Computed values

m-HfO2, Si substitutional on Hf complexed with a La substitutional on Hf, in its lowest form at each charge by r2SCAN meta-GGA (remark: not checked against measurements) -> defect relaxation volume in charge state -1 at EF = E_VBM 13.8 Å^3, relaxation volume of the defect with charge -1, electron chemical potential at the CBM 13.0 Å^3, dΔE_f/dε for (001) in-plane biaxial strain (positive in tension), q = -1, εF = 0 at the VBM -169 meV/%, rate of change of formation energy with axial tensile strain, stress applied along [100] only, charge -1, electron chemical potential at the valence band maximum -171 meV/%